First-principles data

Q: What does DFT-LDA give for a (100)-oriented tetragonal CoO6PtSr2 surface [I4/m] (5.2 Å thin film)?
A: The DOS within ~0.2 eV of EF is 0.719 states/eV per atom, the electron spin polarization in an energy window around EF is -3.54 % and the largest local spin magnetic moment μ_spin is 1.685 μB.

Q: What does r2SCAN meta-GGA give for a substitutional Rh impurity at the Pt site (RhPt) in Cu3Au-type Ni3Pt (1 in every 8 substituted) (remark: doubtful: it includes the strain energy of another functional's geometry)?
A: The substitution energy is 0.39 eV.

Task: estimate the HSE06 hybrid DFT result for orthorhombic Al2As3Ga5Sb4 [Imm2].
Answer: calculated largest spacing between adjacent energy levels near the Fermi level 0.702 eV and calculated ε(lowest unoccupied) − ε(highest occupied) 0.702 eV

Q: What does r2SCAN meta-GGA give for triclinic Ge4Nb2Si2Ta [P1]?
A: The enthalpy of formation is -0.34 eV per atom.

Q: What does rev-vdW-DF2 give for a substitutional S impurity at the Te site (STe) in monoclinic Pt2Se5TaTe [Cm] (1 in every 6 substituted) (remark: doubtful: the cells may differ in a second way, such as a distortion that only some of them made, so their differences needn't come from the stated change)?
A: The DOS within ~0.4 eV of EF is 0.248 states/eV per atom.

Task: estimate the HSE06 hybrid DFT result for a neutral H vacancy (VH) (site 2 of 2) in tetragonal Cs2H4Pd [P42/mnm] (28-atom supercell, elemental reference states).
Answer: defect formation enthalpy ΔHf 1.15 eV

Q: What does r2SCAN+SOC give for LaScZn2 [P4/mmm]?
A: The enthalpy of formation is -0.35 eV per atom.

Q: What does DFT (PBEsol) give for a neutral Sc vacancy (14-fold site) in MgSc4RuGa2 [R-3m] (32-atom cell)?
A: The DOS within ~0.4 eV of EF is 0.502 states/eV per atom.

Task: estimate the DFT (PBEsol) result for a neutral La vacancy (VLa) in tetragonal Ir3La2NiP4 [P-4m2] (40-atom supercell).
Answer: DOS within ~0.4 eV of EF 0.548 states/eV per atom

Q: What does HSE06 hybrid DFT give for B4PAsSb2 [R3m]?
A: The calculated largest spacing between adjacent energy levels near the Fermi level is 1.127 eV and the calculated ε(lowest unoccupied) − ε(highest occupied) is 1.127 eV.

Task: estimate the DFT (PBEsol) result for cubic antiperovskite Ba3OSn.
Answer: enthalpy of formation -1.46 eV per atom

Task: estimate the HSE06 hybrid DFT result for the (10-10) surface of La2Sc [R32] (5.3 Å film) (remark: doubtful: it includes the strain energy of another functional's geometry).
Answer: surface energy σ 0.82 J/m²

Q: What does r2SCAN meta-GGA give for Li substituting for Mg in MgHf2In3 [Cmmm] (1 in 6)?
A: The substitution energy is -0.18 eV.

Task: estimate the DFT-LDA result for a (010)-oriented monoclinic PbSSeSn surface [P21/m] (6.3 Å thin film).
Answer: calculated lowest direct band-gap energy E_dir 1.071 eV

Task: estimate the BEEF-vdW result for a neutral H interstitial (H_i) in tetragonal Mo3Nb2 [P4/mmm] (Mo-rich limit, 40-atom supercell) (remark: doubtful: it includes the strain energy of another functional's geometry).
Answer: defect formation enthalpy ΔHf 0.22 eV

Task: estimate the r2SCAN meta-GGA result for Hg substituting for In (site 1 of 2) in Pd12In3Sn [P4/mmm] (1 in 6).
Answer: DOS within ~0.4 eV of EF 0.702 states/eV per atom

Q: What does vdW-DF2 give for a substitutional Bi impurity at the Sb site (BiSb) in orthorhombic InMg2N4Sb [Pmn21] (1 in every 4 substituted) (remark: doubtful: it includes the strain energy of another functional's geometry)?
A: The substitution energy is 1.44 eV.

Q: What does HSE06 hybrid DFT give for a thin film exposing the (100) face of Co2NiW (film thickness ca. 9 Å, Miller indices {110} in the underlying tetragonal lattice, Ir substitution at the outermost Co positions)?
A: The work function φ is 5.04 eV.

Task: estimate the DFT (PBEsol) result for a neutral Ga vacancy (VGa) in tetragonal CuGaPt2 [P4/mmm] (32-atom supercell).
Answer: DOS within ~0.4 eV of EF 0.377 states/eV per atom

Task: estimate the HSE06 hybrid DFT result for a (010)-oriented orthorhombic Ag2Pd3Sn surface [Cmmm] (18.4 Å thin film).
Answer: calculated VBM–CBM gap 0.00 eV

Q: What does HSE06 hybrid DFT give for tetragonal CuNb5O6 [P4/mmm] (dopants on mutually distant sites) (remark: doubtful: it includes the strain energy of another functional's geometry)?
A: The E_int of the pair (< 0 for attraction) is -0.600 eV.

Q: What does HSE06 hybrid DFT give for a substitutional N impurity at the O site (NO) (4-fold site) in LiO6ScSi2 clinopyroxene [C2/c] (1 in every 24 substituted)?
A: The lattice parameter a is 9.876 Å, the lattice constant b is 9.011 Å, the unit-cell edge length c is 5.365 Å, the average distance from the dopant atom to the nearest neighboring atom is 1.715 Å and the lattice volume change on a per-atom basis is 0.832 %.

Task: estimate the LDA+SOC result for a thin film exposing the (0001) face of Fe (thickness ≈ 8 Å, In substituted for the outermost Fe).
Answer: total magnetic moment per atom 0.37 μB per atom

Q: What does HSE06 hybrid DFT give for a (110)-oriented tetragonal MgNi2Ta surface [P4/mmm] (6.5 Å thin film)?
A: The calculated VBM–CBM gap is 0.00 eV.

Q: What does DFT (PBEsol) give for the (110) surface of TaNb2Al [P4/mmm] (7.2 Å film)?
A: The surface energy σ is 2.37 J/m².

Q: What does DFT (PBEsol) give for a (100)-oriented tetragonal AgBiCl6Cs2 surface [I4/m] (15.1 Å thin film)?
A: The average nearest-neighbour interatomic distance is 2.763 Å, the slab thickness between the outermost nuclei is 14.18 Å and the shortest interatomic distance d_min is 2.417 Å.

Task: estimate the HISS result for a (10-11)-oriented rhombohedral CoCu surface [R-3m] (6.4 Å thin film) (remark: doubtful: it includes the strain energy of another functional's geometry).
Answer: surface energy σ 1.51 J/m²

Task: estimate the MS0 result for a substitutional Na impurity at the Li site (NaLi) (6-fold site) in rhombohedral CoF6Li2Mg [R3] (1 in every 8 substituted) (remark: doubtful: it includes the strain energy of another functional's geometry).
Answer: substitution energy 0.58 eV

Q: What does r2SCAN+rVV10 give for trigonal PtSe6Ti2 [P-31m]?
A: The elastic modulus C44 is 7.99 GPa and the ν_VRH is 0.285.

Task: estimate the r2SCAN+D3(BJ) result for a neutral S vacancy (VS) (site 6 of 7) in trigonal ordered NbMoS3.5Se0.5 [P3m1] (36-atom supercell).
Answer: DOS within ~0.4 eV of EF 0.426 states/eV per atom

Task: estimate the r2SCAN meta-GGA result for a neutral Ni-on-Nb antisite defect (NiNb) in orthorhombic Nb2NiSi2 [Immm] (35-atom supercell, elemental reference states).
Answer: defect formation enthalpy ΔHf 2.52 eV

Q: What does PET-OMat-S (machine-learned potential) give for tetragonal CoNb4Ta4 [I4/mmm]?
A: The Debye temperature (elastic) is 228.1 K.